Calculated properties

Formula  Space group  Case  Theory  Remark  Result
ideal, defect-free fcc Cu  -  pulled normal to (410) at 0 K with the lateral lattice held and no shear, in its smallest cell, which allows no slip  RPBE  not checked against measurements  ideal tensile strength (ITS, max. normal stress) 19.0 GPa
CuCl surface with (110) orientation  -  reaction Cu(hfac)* → Cu vacancy + Cu(hfac)(g) at a top Cu atom (originally bonded to 3 Cl), periodic surface cell, 1.60 nm² in area  RPBE//r2SCAN+rVV10  not checked against measurements; the whole slab distorted, so it may not be the real surface  E_des of the etch product 0.29 eV
α-cristobalite SiO2(101) with 4.9 single silanols per nm²  -  loss peak (mostly the Si-O stretch of O bonded to Hf and Si) in the infrared difference spectrum (after less before, reacting groups only, field normal to the surface, 20 cm-1 line width) of the step O-Hf(C5H5)(NMe2)(OH)* + H2O → O-Hf(C5H5)(OH)2* + HNMe2 (earlier: HfCp(NMe2)3 binds at O-H and loses NMe2 as HNMe2, then H2O replaces the grafted group's NMe2 with OH, releasing HNMe2), 1.6 nm² cell  r2SCAN+rVV10  such values missed their lab check in r2SCAN+rVV10; the product may have lower forms  harm. freq. 1029 cm⁻¹
a shorted capacitor of polar (Pca21) Hf0.5Zr0.5O2 (111) between Ir(111) electrodes  -  6 cation planes thick, ordered alloy, fcc Ir strained to fit the film, abrupt single-domain model, polarization counted from cubic fluorite, with 1/2 O removed and 1/2 N added for each outermost cation at its top interface, polarized toward the top interface  r2SCAN+rVV10  the same calculation in HSE06 missed its lab check  electron SBH at the interface on the tail side of the polarization vector 2.09 eV; electron injection barrier at the electrode to which the polarization points 1.74 eV; Φp (P pointing away from the interface) 2.49 eV; hole injection barrier at the electrode to which the polarization points 2.84 eV
a shorted capacitor of polar (Pca21) ZrO2 (111) between Ru(0001) electrodes  -  6 cation planes thick, hcp Ru strained to fit the film, abrupt single-domain model, polarization counted from cubic fluorite, with 1/2 O removed and 1/2 N added for each outermost cation at its top interface, polarized toward the top interface  RPBE on r2SCAN+rVV10 geometries  the same calculation in HSE06 missed its lab check  electron SBH at the interface on the tail side of the polarization vector 1.40 eV; electron injection barrier at the electrode to which the polarization points 1.28 eV; Φp (P pointing away from the interface) 2.52 eV; hole injection barrier at the electrode to which the polarization points 2.63 eV
zinc-blende GaP  F-43m  Cd on Ga's site next to Zn on Ga's site, charge -1, spin 1/2, about Cs symmetry, nucleus: P with 3 Ga at 2.33 to 2.35 Å and 1 Cd at 2.51 Å, 4.07 Å from the atom with the most spin  PBEsol on HSE06 geometries  the isotropic part lacks core polarization; in a test radical the isotropic part was over 25% off the all-electron value  isotropic component of the phosphorus-31 hyperfine tensor 31.9 MHz; b(³¹P) (A∥ = a + 2b) 27.5 MHz
amorphous multicomponent oxide with In, Ga and Zn cations in a mole ratio of 2:3:1  -  In atom (bonded to 5 O; 2.74 Å from the defect) at interstitial H (charge +1; as a hydroxyl; nearest metals Ga at 2.6 Å, Zn at 2.6 Å, In at 2.7 Å, In at 2.7 Å and In at 2.7 Å)  r²SCAN  such values missed their lab check, which had only other elements; a learned potential made the glass; the structure isn't a minimum in HSE06; includes a lasting rearrangement of the glass  ¹¹⁵In quadrupole coupling C_Q (eQV_zz/h) 235 MHz; EFG asymmetry parameter η 0.68
α-Al2O3  -  C_O, N↑ − N↓ equivalent to 1 μB at q = -1 and 0 μB at q = -2, higher-lying local minimum at q = -1  HISS  such barriers missed their lab check, and real ones can be far lower  ΔEb for electron capture, q = -1 (classical, from potential energy curves along the configuration coordinate) 1.58 eV; nonradiative electron capture barrier in the Marcus approximation, charge state -1 before capture 1.54 eV; activation barrier for capture of a hole at charge -2, Marcus model 1.97 eV
amorphous form of In2O3  -  O atom (bonded to 4 In; 3.27 Å from the defect) at interstitial H (charge -1; as a hydroxyl; nearest metals In at 2.6 Å, In at 2.7 Å, In at 2.7 Å, In at 2.8 Å and In at 2.9 Å)  HSE06 on r2SCAN geometries  such values missed their lab check; a learned potential made the glass; it may ionize in a larger cell; metals trap two of the electrons, and in HSE06 such forms are almost never as stable as charge +1; includes a lasting rearrangement of the glass  NQCC C_Q for ¹⁷O -3.42 MHz
Ir  Fm-3m, No. 225  solute Ag on the (111) surface, Ag adsorbed against a close-packed step (type B, triangular microfacet), adatom spacing 8.1 Å along the step, unreconstructed vicinal (332) with 12.5 Å terraces  PBEsol  converged only to about 0.04 eV  change in work function (Φ − Φ_clean) -0.18 eV
zinc-blende GaAs  F-43m, No. 216  nearest-neighbor Si_Ga–V_Ga pair, charge 0, spin 1, about C1 symmetry, nucleus: As with 1 Si at 2.36 Å and 2 Ga at 2.46 to 2.48 Å, 3.9 Å from the atom with the most spin  PBEsol on HSE06 geometries  the ground state is unsure; the sign means little, as η is near 1  quadrupole coupling constant e²qQ/h of ⁷⁵As 60.7 MHz
reaction Pt(acac)2(g) + 3/4 CH3CH2OH(g) → Pt(s) + 7/4 Hacac(g) + 3/4 CH3CHO(g) + 3/8 C2H4(g) + 1/2 CO(g)  -  Hacac: acetylacetone (enol), acac: acetylacetonate  ωB97M-V with measured sublimation enthalpies  this method missed its lab check  heat of reaction at 298 K (ΔH) -0.80 eV
interstitial H atom near the interface of a Si2N2O layer on Si(001)  -  interface 1, 8.4 Å deep in Si, 2 bonded Si neighbours when charged +1, 1 when charged -1  HISS  one site in one model; shallow levels aren't counted  stable charge state at the Si VBM 1 e; stable charge state at the Si CBM -1 e
monoclinic HfO2  P21/c  W on Hf's site next to interstitial H, net spin 1 μB at charge 0 and 2 μB at charge -1  HSE06 + one-dimensional multiphonon theory  other routes probably dominate; such values missed their lab check badly, and real capture can be far faster  σn(T = 300 K) for direct multiphonon capture of an electron at a defect of charge 0 2.2e-17 cm²; σn(T = 150 K) for direct multiphonon capture of an electron at a defect of charge 0 3.4e-17 cm²; σn(T = 450 K) for direct multiphonon capture of an electron at a defect of charge 0 1.7e-17 cm²; Cn (300 K, direct multiphonon capture, defect charge q = 0 before capture) 2.1e-10 cm³/s; local Arrhenius activation energy of the electron-capture cross-section σn at about 300 K, trap charge 0 before capture -0.02 eV
bare Al(111) surface  -  ordered monolayer of the thiol C18H38S (R-SH → RS* + ½ H2, R = octadecyl), coverage 4.15 molecules nm⁻², 2 per surface cell  BEEF-vdW on rev-vdW-DF2 geometries  not checked against measurements  φ (uncoated substrate) 4.27 eV
reaction SiH2Cl2* → SiHCl2* + H* on Si-terminated CoSi2(111) precovered with 2.7 Me-amd per nm²  -  1.49 nm² cell, Me-amd: N,N'-dimethylacetamidinate  harmonic transition-state theory on rev-vdW-DF2  this method missed its lab check on clean surfaces' barriers; the layer has a lower arrangement that the search missed; any barrier to entering the layer is left out  base-10 logarithm of the reaction probability per incident gas molecule at 300 °C, if not blocked by the layer 0.0
substitutional potassium on an tantalum site in a-TaN  -  average over sites  PBEsol on r2SCAN geometries  not checked against measurements; a learned potential made the glass; some hops don't start from their lowest state; some hops differ from the host atom's; only 1 site gave a value; sites were chosen for an easy hop of the host's atom  binding energy to a neighboring Ta vacancy (positive = attractive) 0.75 eV
amorphous multicomponent oxide with In, Ga and Zn cations in a mole ratio of 1:2:1  -  In atom (bonded to 6 O; 3.93 Å from the defect) at an O vacancy holding two H (charge 0; as two H on metals; the missing O was bonded to 2 In, 1 Ga and 1 Zn; nearest metals Zn at 2.1 Å, In at 2.2 Å, Ga at 2.3 Å, In at 2.4 Å and In at 3.3 Å)  r²SCAN  such values missed their lab check, which had only other elements; a learned potential made the glass; the sign means little, as η is near 1  ¹¹⁵In quadrupole coupling C_Q (eQV_zz/h) 226 MHz; EFG asymmetry parameter η 0.95
monoclinic ZrO2  P21/c, No. 14  nearest-neighbor Ga_Zr–V_O pair, charge 0, spin 1/2, on the O site with 3 Zr at a mean 2.09 Å, about C1 symmetry, nucleus: Zr with 6 O at 2.04 to 2.26 Å, with the most spin  DD-PBE0 on HSE06 geometries  hardly checked against measurements for such a metal; this charge is never the stable one; much of the isotropic part may be the PAW potential's error; the isotropic part is numerically unsure by about 3 MHz; the orbital term is left out, and may be large; the isotropic part lacks core polarization  ⁹¹Zr isotropic hyperfine coupling constant -74.1 MHz
bare tetragonal SrTiO3(001), SrO-ended  -  ordered monolayer of the thiol C12H26S (R-SH → RS* + H*, R = dodecyl, H* on a surface anion)  BEEF-vdW on rev-vdW-DF2 geometries  not checked against measurements; a small difference, which magnifies errors; at one density or more, protons moved, so the layer isn't quite the equation's product  differential reaction energy per molecule from 3.30 to 4.95 molecules/nm² (negative = favorable) -1.3 eV
near-interface Pt_Si in the Si3N4/Si(001) system  -  distance from interface 1 into the Si: 3.9 Å  TASK  one site in one model; shallow levels aren't counted  stable charge state at the Si VBM 0.00 e; stable charge state at the Si CBM -1 e
amorphous gallium-zinc oxide (5:1 Ga:Zn)  -  O atom (bonded to 2 Ga and 2 Zn; 2.63 Å from the defect) at an O vacancy with one H 2.4 Å away (charge -1; as H on metal; the missing O was bonded to 2 Ga and 1 Zn; the metals nearest to the vacant site are Ga at 1.5 Å, Zn at 1.7 Å, Ga at 2.1 Å, Ga at 2.6 Å and Ga at 2.9 Å)  LAK on r2SCAN geometries  such values missed their lab check; a learned potential made the glass; metals trap two of the electrons  NQCC C_Q for ¹⁷O -3.31 MHz
amorphous In-Ga-Zn oxide (In:Ga:Zn = 4:1:1)  -  O atom (neighbours In at 2.05 Å (which has 5 O), In at 2.10 Å (6 O), In at 2.11 Å (5 O); 2.69 Å from the defect) at interstitial H (charge -1; as H on metal; nearest metals In at 1.8 Å, In at 2.1 Å, Zn at 3.0 Å, In at 3.1 Å and In at 3.4 Å)  LAK ΔSCF on r2SCAN geometries  not checked against measurements; a learned potential made the glass; usually not the lowest form at this charge; without the cell's charged background, about 0.2 eV higher per unit of positive charge  O 1s XPS binding energy shift vs. the mean over O atoms in the defect-free film -0.24 eV
gas-phase ion-pair formation e⁻ + ScCl2(NMe2) → ScCl(NMe2)⁺ + Cl⁻ + e⁻  -  -  r2SCAN-D4//ωB97X-D3(BJ)  not checked against measurements  minimum energy thermochemically required for the reaction at 0 K 7.75 eV
SiCl2OH* → SiClOH* + Cl* on the Si-terminated Mo5Si3(110) surface  -  -  harmonic transition-state theory on optB88-vdW//rev-vdW-DF2  the same calculation in rev-vdW-DF2 missed its lab check on barriers  decadic logarithm of the forward rate coefficient in s⁻¹ at 200 °C 7.5; decadic logarithm of the forward rate coefficient in s⁻¹ at 300 °C 8.5; decadic logarithm of the forward rate coefficient in s⁻¹ at 400 °C 9.2; lg(k_rev/s⁻¹) at 300 °C, site-normalised, unit coverages 3.8
amorphous indium-zinc oxide (5:1 In:Zn)  -  O atom (of those within 4 Å) whose 1s level changes most at an O vacancy (charge 0)  r2SCAN with half a core hole  such values missed their lab check; a learned potential made the glass; most sites may ionize in a larger cell; some sites aren't minima in HSE06; some sites include a lasting rearrangement of the glass  shift of the intensity-weighted mean energy of the oxygen K-edge absorption from the same atom's defect-free value, averaged across 21 sites -0.11 eV; shift in the centre of gravity of the O K-edge absorption with respect to the same atom in the absence of the defect, minimum across 21 sites -0.71 eV; O K-edge absorption centroid shift relative to the same atom without the defect, maximum over 21 sites 0.38 eV; SD (1σ) of the shift in O K-edge XANES centroid energy over 21 sites 0.31 eV; change in centroid energy of an atom's O K-edge absorption on introducing the defect, averaged over the 3 sites with a first coordination shell of 2 In and 2 Zn -0.10 eV; site-matched ΔEc of the O K edge relative to the pristine host, averaged over 4 sites bonded to 3 In 0.13 eV
amorphous indium-zinc oxide (1:5 In:Zn)  -  Zn atom (bonded to 4 O; 3.60 Å from the defect) at interstitial H (charge -1; as H on metal; nearest metals Zn at 1.7 Å, Zn at 1.7 Å, Zn at 2.6 Å, In at 2.6 Å and In at 3.3 Å)  LAK on r2SCAN geometries  such values missed their lab check; a learned potential made the glass; usually not the lowest form at this charge; the sign means little, as η is near 1  nuclear quadrupole coupling constant C_Q of ⁶⁷Zn -15.0 MHz
gas-phase dissociation Co(NH2)(iPr-amd) → Co(iPr-amd) + NH2  -  iPr-amd: N,N'-diisopropylacetamidinato  PBE0-D3(BJ)//ωB97X-D3(BJ)  not checked against measurements  dissociation energy at 0 K 3.65 eV
Si(100)-(2×1), with one OH and one H on each dimer, and every OH on the same side of the row  -  C atom (in CH2; bonded to 2 H, and to 2 Si of the surface) of reacted CH2 (inserted into a surface Si-Si bond), coverage 0.85 per nm²  r2SCAN on r2SCAN+rVV10 geometries  the surface is metastable, as it has a lower form; other products may be lower  ground-state QTAIM charge of C -1.27 e; final-state Bader charge of C, including the core-hole charge -1.66 e; number of electrons gained by the adsorbate on core-hole formation from Bader analysis, which overestimates the charge transfer 0.44
TiN(100) + 11.2 I/nm² (adsorbed on the bare surface)  -  periodic surface cell, 0.71 nm² in area  r2SCAN+rVV10  a rebuilt layer, which a real surface needn't reach; from a provisional projection  ⟨ICOHP⟩ of intact Ti–N back bonds, before modification, surface Ti sites taking up 1 added I -3.52 eV; bond-averaged ICOHP for intact back bonds from surface Ti with 1 added I to neighboring N, after modification -3.36 eV
gaseous CFClBrI  -  name: bromochlorofluoroiodomethane  G0W0@ωB97X-D3(BJ)//ωB97X-D3(BJ)  -  IE of occupied level 1, numbered from the top with degenerate levels merged 10.1 eV; IE of occupied level 2, numbered from the top with degenerate levels merged 10.4 eV; IE of occupied level 3, numbered from the top with degenerate levels merged 11.4 eV; IE of occupied level 4, numbered from the top with degenerate levels merged 11.9 eV; IE of occupied level 5, numbered from the top with degenerate levels merged 12.8 eV; IE of occupied level 6, numbered from the top with degenerate levels merged 14.0 eV
SiI2 on Si-precovered (15.6 nm⁻²), Si-terminated NbSi2(10-12)  -  slab area 1.53 × 10⁻¹⁴ cm² per cell  rev-vdW-DF2  the surface itself rearranges; the layer rearranges into a lower form than its reference; an adsorbed state may be short-lived; the layer has a lower arrangement that the search missed; the layer is metastable  net Bader charge of the adsorbate -0.27 e; change in surface work function after adsorption 0.07 eV; largest harmonic frequency of the adsorbed species 338 cm⁻¹